crystal & symmetry & functional & average unscreened plasma frequency [eV] \\
\hline
Na$_3$Cu$_4$Se$_4$ & P2/m & r²SCAN+rVV10, from the Fermi surface & 2.27 \\
W$_2$NiB$_2$ & Immm & r²SCAN, from the Fermi surface & 3.41 \\
NbNiP$_2$ & Pnma & r²SCAN, from the Fermi surface & 2.74 \\
Pd5ZnSe & P4/mmm & r²SCAN+rVV10, from the Fermi surface & 2.98 \\
LaYSe$_4$ & P4mm & r²SCAN, from the Fermi surface & 5.19 \\
Pd$_4$In$_2$S & P4/mmm & r²SCAN, from the Fermi surface & 3.92 \\
TaPtTe$_5$ & Cmcm & r²SCAN+rVV10, from the Fermi surface & 3.06 \\
CsW$_4$S$_8$ & P-1 & r²SCAN+rVV10, from the Fermi surface & 1.55 \\
Sc2Cu2In & P4/mbm & r²SCAN, from the Fermi surface & 3.99 \\
Zr$_3$AsSe$_3$ & P3m1 & r²SCAN, from the Fermi surface & 1.88 \\
epsilon-Fe$_3$C & - & r²SCAN, from the Fermi surface & 3.70 \\
KLu$_2$Zn$_3$Ge$_3$ & P-6m2 & r²SCAN, from the Fermi surface & 3.09 \\
CaInN & Cmcm & r²SCAN+rVV10, from the Fermi surface & 1.81 \\
Co2FeSi & Fm-3m & r²SCAN, from the Fermi surface & 6.30 \\
K$_2$Ag$_2$Cd & R-3m & r²SCAN, from the Fermi surface & 4.76 \\
CaNi2Si2 & I4/mmm & r²SCAN, from the Fermi surface & 5.43 \\